cubic intermetallic NiAl (space group Pm3̄m, cubic), atomic oxygen adsorbed on the (110) surface, unreconstructed (5 4 1̄), [11̄1]-oriented steps, w = 10.5 Å, step-site O at 1 per 9.9 Å of step, coordination 1 Al(edge) + 1 Al(terrace) + 1 Ni(edge) by r²SCAN+rVV10 on rescaled PBEsol geometries (remark: not checked against measurements) => relative energy ΔE with respect to the most favorable terrace site -0.29 eV
cubic Cu (space group Fm3̄m, cubic), atomic iodine adsorbed on the (100) surface, bulk-terminated stepped (9 1̄ 1) surface, step edge along [011], terrace width 11.4 Å, one I per 7.6 Å of step length, step site coordinated to 2 Cu on the terrace, 1 Cu at the step edge and 2 Cu at the foot of the step by r²SCAN+rVV10 on rescaled PBEsol geometries (remark: not checked against measurements) => relative energy ΔE with respect to the most favorable terrace site 0.15 eV
cubic TiN (titanium nitride) (space group Fm3̄m, cubic), atomic carbon adsorbed on the (100) surface, vicinal (501), unreconstructed, [010] step direction, terrace width 10.5 Å, C in the middle of the terrace (1 N + 1 Ti of the terrace), 8.4 Å of step per C by PBEsol (remark: not checked against measurements; the surface rearranges with the guest at the step, so a lower structure may exist) => relative energy ΔE with respect to the most favorable terrace site 0.02 eV
hexagonal Ru (space group P6₃/mmc, hexagonal), atomic bromine adsorbed on the (0001) surface, dense-packed B step with triangular microfacets, non-reconstructed (011̄9) vicinal with an A-B-A-B step sequence and 10.5 Å mean step spacing, fcc-site Br* at the step, bound to 2 Ru_edge and 1 Ru_terrace, one every 8.1 Å of step by r²SCAN+rVV10 on rescaled PBEsol geometries (remark: not checked against measurements) => relative energy ΔE with respect to the most favorable terrace site -0.20 eV